[DFT (PBE)] TbFe4Si2 [Pmn2_1]: E_f = -0.46 eV atom⁻¹
[MS2] BC2N [Pmm2] (remark: doubtful: it includes the strain energy of another functional's geometry): E_f = -0.22 eV atom⁻¹
[r2SCAN meta-GGA] Hf2Zr3Ti3Si8 [Pmm2]: E_f = -0.50 eV atom⁻¹
[DFT-LDA] GaAl5P5As [Cm] (remark: doubtful: it includes the strain energy of another functional's geometry): E_f = -0.54 eV atom⁻¹